Simulation summary

magnesium hexafluorosilicate (space group R-3, No. 148)
functional: DFT (r2SCAN)
ε∞ (r2SCAN): 1.88